## Cu4Al3 (R3m), Zn substituting for Al (site 3 of 3), 16.7% Zn
DFT-PBEsol results
density of states within about 0.4 eV of the Fermi level: 0.284 states/eV per atom

## Al1 As1 Se1 Zn1 (R3m), substitutional antimony on the selenium site, site fraction 1/7
DFT-r2SCAN results
remark: doubtful: the moment doesn't fit the electron count, so bands are partly filled on this k-mesh
net spin moment of the cell: 0.777 μB
largest spin moment on one atom: 0.130 μB

## S2 V3 (I4/mmm), isolated sheet, number of layers: 2
r2SCAN+rVV10 results
density of states within about 0.2 eV of the Fermi level: 0.589 states/eV per atom

## YAgSe2 (P212121), (001) surface, 20.4 Å film
DFT-HSE06 results
electron affinity: 4.26 eV

## ordered Mg0.5Cd0.5S (Pna21)
DFT-PBEsol results
energy of formation: -1.02 eV per atom

## C5 Nb1 Ta3 V1 (R3m)
r2SCAN+SOC results
density of states within about 0.4 eV of the Fermi level: 0.374 states/eV per atom

## Pt1 Ru4 (P63/mmc)
v2-sregTM results
density of states within about 0.4 eV of the Fermi level: 0.952 states/eV per atom

## PtCd2Ag2 (Cm)
PET-OMat-S (machine-learned potential) results
energy of formation: -0.13 eV per atom